First-principles data

According to r2SCAN+rVV10, H-covered buckled-dimer Si0.5Ge0.5(100)-p(2×2) (8.2 H per nm², starting from the bare surface) (1.23 nm² supercell) (remark: a rebuilt layer, which a real surface needn't reach; one random arrangement of the alloy) has a number of severed backbonds in the slab cell of 1.